DFT results

At the DFT-r2SCAN level, CrGa$_2$Hf$_6$Mn$_3$N$_2$ in #166 shows a maximum local moment m$_{max}$ of 3.41 Bohr magnetons, a magnetization of 0.00 T and an abs((N_↑ − N_↓)/(N_↑ + N_↓)) at E$_F$ of 0.00 %. At the r2SCAN+U level, F$_7$Fe$_3$O in #10 shows a G-modulus of 48 GPa and a Young's modulus E of 126 GPa.